At the PBEsol on HSE06 geometries level, the Li$_{\mathrm{Mg}}$-Sc$_{\mathrm{Mg}}$ associate in rock-salt MgO (+1 charge state, S = 1/2, symmetry close to Cs) (remark: HSE06, which gave the structure, may spread the hole too far) shows a spin population summed over all Li atoms of 0.00 electrons, a spin population summed over all Mg atoms of -0.02 electrons, a spin population summed over all O atoms of 1.02 electrons and a spin population summed over all Sc atoms of 0.00 electrons. At the r²SCAN on HSE06 geometries level, the Li$_{\mathrm{Zn}}$-Na$_{\mathrm{Zn}}$ associate in wurtzite ZnO (P6$_3$mc) (defect charge -1, electron spin 1/2, point symmetry ~C1) shows a spin population summed over all Li atoms of 0.00 electrons, a spin population summed over all Na atoms of 0.01 electrons, a spin population summed over all O atoms of 0.91 electrons and a spin population summed over all Zn atoms of 0.09 electrons.